First-principles data

Compound & Space group & Case & Functional & Lowest Γ-point phonon frequency excluding acoustic modes (imaginary reported as negative) [1/cm] \\
\hline
W2IrNi & Pmm2 & +3% uniaxial strain along [100], other dimensions held & DFT (PBEsol) & 90.50 \\